Calculated properties

Q: What does r2SCAN give for an O atom (bonded to 3 Ga and 1 Zn; to 2 Ga and 1 Zn without the defect; 2.71 Å from the defect) at an O vacancy (charge 0; the missing O was bonded to 3 Ga; nearest metals Ga at 1.6 Å, Ga at 1.6 Å, Ga at 2.9 Å, Zn at 3.7 Å and Ga at 3.7 Å) in a-GaZnO (Ga:Zn = 5:1) (remark: not checked against measurements; a learned potential made the glass; with the core hole its sign may differ)?
A: The initial-state O 1s core-level binding energy shift relative to the O average in the defect-free film is -0.07 eV and the O 1s binding energy shift in the initial-state approximation, relative to the same atom without the defect is 0.30 eV.

Task: estimate the r2SCAN result for an O atom (bonded to 3 In; 3.59 Å from the defect) at an O vacancy (charge 0; the missing O was bonded to 2 In and 2 Zn; nearest metals In at 1.5 Å, Zn at 1.9 Å, Zn at 2.4 Å, In at 2.5 Å and Zn at 2.9 Å) in a-InZnO (In:Zn = 1:2) (remark: not checked against measurements; a learned potential made the glass; includes a lasting rearrangement of the glass; with the core hole its sign may differ).
Answer: initial-state O 1s core-level binding energy shift relative to the O average in the defect-free film -0.39 eV and O 1s binding energy shift in the initial-state approximation, relative to the same atom without the defect 0.09 eV

Task: estimate the r2SCAN result for an O atom (neighbours In at 2.12 Å (which has 4 O), In at 2.15 Å (6 O), In at 2.32 Å (6 O), In at 2.35 Å (6 O); 3.56 Å from the defect) at interstitial H (charge -1; as H on metal; nearest metals In at 2.0 Å, In at 2.1 Å, In at 2.4 Å, In at 2.8 Å and In at 3.3 Å) in In$_2$O$_3$ in the amorphous state (remark: not checked against measurements; a learned potential made the glass; usually not the lowest form at this charge; without the cell's charged background, about 0.2 eV higher per unit of positive charge; with the core hole its sign may differ).
Answer: initial-state O 1s core-level binding energy shift relative to the O average in the defect-free film 0.10 eV and O 1s binding energy shift in the initial-state approximation, relative to the same atom without the defect -0.36 eV

Task: estimate the r2SCAN result for an O atom (bonded to 1 In and 2 Ga; 3.16 Å from the defect) at an O vacancy holding one H (charge +1; as H on metal; the missing O was bonded to 1 In, 2 Ga and 1 Zn; nearest metals Ga at 2.0 Å, Zn at 2.1 Å, In at 2.3 Å, Ga at 2.4 Å and Ga at 3.4 Å) in amorphous multicomponent oxide with In, Ga and Zn cations in a mole ratio of 2:3:1 (remark: not checked against measurements; a learned potential made the glass; includes a lasting rearrangement of the glass; without the cell's charged background, about 0.2 eV higher per unit of positive charge; with the core hole its sign may differ).
Answer: initial-state O 1s core-level binding energy shift relative to the O average in the defect-free film -0.19 eV and O 1s binding energy shift in the initial-state approximation, relative to the same atom without the defect -0.12 eV

Q: What does r2SCAN give for an O atom (bonded to 1 In, 1 Ga and 1 Zn; 1.68 Å from the defect) at interstitial H (charge +1; as a hydroxyl; nearest metals Zn at 2.4 Å, Ga at 2.4 Å, In at 2.4 Å, In at 2.5 Å and Zn at 2.6 Å) in amorphous multicomponent oxide with In, Ga and Zn cations in a mole ratio of 5:1:3 (remark: not checked against measurements; a learned potential made the glass; without the cell's charged background, about 0.2 eV higher per unit of positive charge; with the core hole its sign may differ)?
A: The initial-state O 1s core-level binding energy shift relative to the O average in the defect-free film is -0.31 eV and the O 1s binding energy shift in the initial-state approximation, relative to the same atom without the defect is 0.36 eV.

Task: estimate the r2SCAN result for an O atom (bonded to 3 In and 1 Zn; 2.76 Å from the defect) at an O vacancy holding one H (charge -1; as H on metal; the missing O was bonded to 1 In, 1 Ga and 2 Zn; nearest metals Ga at 2.0 Å, Zn at 2.1 Å, Zn at 2.1 Å, In at 2.5 Å and Ga at 3.3 Å) in amorphous multicomponent oxide with In, Ga and Zn cations in a mole ratio of 3:1:2 (remark: not checked against measurements; a learned potential made the glass; it may ionize in a larger cell; metals trap two of the electrons, and in HSE06 such forms are almost never as stable as charge +1; without the cell's charged background, about 0.2 eV higher per unit of positive charge; with the core hole its sign may differ).
Answer: initial-state O 1s core-level binding energy shift relative to the O average in the defect-free film -0.04 eV and O 1s binding energy shift in the initial-state approximation, relative to the same atom without the defect -0.26 eV

Task: estimate the r2SCAN result for an O atom (bonded to 2 In and 2 Zn; 3.73 Å from the defect) at interstitial H (charge -1; as a hydroxyl; nearest metals Zn at 2.4 Å, Zn at 2.4 Å, Zn at 2.5 Å, Zn at 2.6 Å and Zn at 2.6 Å) in a-InZnO (In:Zn = 1:5) (remark: not checked against measurements; a learned potential made the glass; it may ionize in a larger cell; metals trap two of the electrons, and in HSE06 such forms are almost never as stable as charge +1; includes a lasting rearrangement of the glass; without the cell's charged background, about 0.2 eV higher per unit of positive charge; with the core hole its sign may differ).
Answer: initial-state O 1s core-level binding energy shift relative to the O average in the defect-free film 0.16 eV and O 1s binding energy shift in the initial-state approximation, relative to the same atom without the defect 0.15 eV

Q: What does r2SCAN give for an O atom (bonded to 3 Ga; 3.39 Å from the defect) at interstitial H (charge -1; as a hydroxyl; nearest metals Ga at 2.4 Å, Ga at 2.5 Å, Ga at 2.8 Å, Ga at 3.0 Å and Ga at 3.0 Å) in Ga$_2$O$_3$ in the amorphous state (remark: not checked against measurements; a learned potential made the glass; metals trap two of the electrons; includes a lasting rearrangement of the glass; without the cell's charged background, about 0.2 eV higher per unit of positive charge; with the core hole its sign may differ)?
A: The initial-state O 1s core-level binding energy shift relative to the O average in the defect-free film is 0.96 eV and the O 1s binding energy shift in the initial-state approximation, relative to the same atom without the defect is 0.78 eV.

Q: What does r2SCAN give for an O atom (bonded to 2 In, 1 Ga and 1 Zn; to 1 In, 1 Ga and 1 Zn without the defect; 2.76 Å from the defect) at an O vacancy (charge +2; the missing O was bonded to 3 In and 1 Zn; nearest metals In at 2.3 Å, In at 2.3 Å, In at 2.4 Å, Zn at 2.8 Å and Zn at 3.3 Å) in amorphous multicomponent oxide with In, Ga and Zn cations in a mole ratio of 2:1:3 (remark: not checked against measurements; a learned potential made the glass; without the cell's charged background, about 0.2 eV higher per unit of positive charge; with the core hole its sign may differ)?
A: The initial-state O 1s core-level binding energy shift relative to the O average in the defect-free film is 0.31 eV and the O 1s binding energy shift in the initial-state approximation, relative to the same atom without the defect is 0.24 eV.

Q: What does r2SCAN give for an O atom (bonded to 1 In and 2 Ga; 2.49 Å from the defect) at an O vacancy with one H 2.1 Å away (charge -1; as H on metal; the missing O was bonded to 1 In and 2 Ga; the metals nearest to the vacant site are Ga at 1.4 Å, In at 1.7 Å, Ga at 2.5 Å, Ga at 3.4 Å and Ga at 3.4 Å) in a-InGaO (In:Ga = 1:1) (remark: not checked against measurements; a learned potential made the glass; the structure isn't a minimum in HSE06; metals trap two of the electrons, and in HSE06 such forms are almost never as stable as charge +1; without the cell's charged background, about 0.2 eV higher per unit of positive charge; with the core hole its sign may differ)?
A: The initial-state O 1s core-level binding energy shift relative to the O average in the defect-free film is -0.12 eV and the O 1s binding energy shift in the initial-state approximation, relative to the same atom without the defect is 0.25 eV.

Task: estimate the r2SCAN result for an O atom (bonded to 3 In; 3.39 Å from the defect) at an O vacancy holding one H (charge +1; as H on metal; the missing O was bonded to 4 In; nearest metals In at 1.9 Å, In at 2.4 Å, In at 2.4 Å, In at 2.8 Å and Zn at 3.5 Å) in a-InZnO (In:Zn = 2:1) (remark: not checked against measurements; a learned potential made the glass; without the cell's charged background, about 0.2 eV higher per unit of positive charge; with the core hole its sign may differ).
Answer: initial-state O 1s core-level binding energy shift relative to the O average in the defect-free film -0.13 eV and O 1s binding energy shift in the initial-state approximation, relative to the same atom without the defect 0.13 eV

Task: estimate the r2SCAN result for an O atom (bonded to 3 In; to 4 In without the defect; 3.74 Å from the defect) at interstitial H (charge -1; as a hydroxyl; nearest metals Zn at 2.3 Å, In at 2.5 Å, Zn at 2.5 Å, In at 2.7 Å and In at 3.0 Å) in amorphous multicomponent oxide with In, Ga and Zn cations in a mole ratio of 3:1:1 (remark: not checked against measurements; a learned potential made the glass; metals trap two of the electrons, and in HSE06 such forms are almost never as stable as charge +1; without the cell's charged background, about 0.2 eV higher per unit of positive charge; with the core hole its sign may differ).
Answer: initial-state O 1s core-level binding energy shift relative to the O average in the defect-free film -0.22 eV and O 1s binding energy shift in the initial-state approximation, relative to the same atom without the defect -0.52 eV